Task: estimate the HSE06 result for the (110) face of SnPbS₂ [P4/mmm, no. 123] (11.8 Å film).
Answer: ionization potential 4.46 eV